First-principles data

Zr substituting for Y in Ba2YOsO6 [Fm-3m] (1 in 4) was studied in revPBE0 (remark: not the ground state; doubtful), where its net spin moment of the cell equals 1 μB.